First-principles data

crystal, system, functional, remark, result
baddeleyite-type HfO2, "nitrogen substituting for oxygen complexed with calcium substituting for hafnium (NO–CaHf), charge 0, at a 3-fold site of O, C1 symmetry, local vibrational mode: the only one, mainly a stretch of O-N", PBEsol at r2SCAN's lattice, "its lab check passed, but had no case like this", harmonic wavenumber 1036 cm-1
gas-phase dissociative electron attachment e⁻ + NMe3 → NMe2⁻ + CH3, parent molecule: trimethylamine, B2GP-PLYP-D3(BJ)//ωB97X-D3(BJ), not checked against measurements, thermochemical threshold energy at 0 K 2.74 eV